Calculated properties

compound  space group  theory  result
Ti2MnFe  P4/mmm  DFT (r2SCAN)  avg. Bader vol. (Ti) 9.8 Å³; avg. Bader vol. (Mn) 16.0 Å³; avg. Bader vol. (Fe) 16.6 Å³
Ga2InPt8  C2/m  DFT (r2SCAN)  avg. Bader vol. (Pt) 17.3 Å³; avg. Bader vol. (In) 13.5 Å³; avg. Bader vol. (Ga) 10.0 Å³
Zn2As2O7  C2/m  DFT (r2SCAN)  avg. Bader vol. (Zn) 9.5 Å³; avg. Bader vol. (As) 7.1 Å³; avg. Bader vol. (O) 13.9 Å³
GaY8P3Te4  R-3m  r2SCAN+rVV10  avg. Bader vol. (Y) 16.2 Å³; avg. Bader vol. (Ga) 34.1 Å³; avg. Bader vol. (P) 32.2 Å³; avg. Bader vol. (Te) 39.5 Å³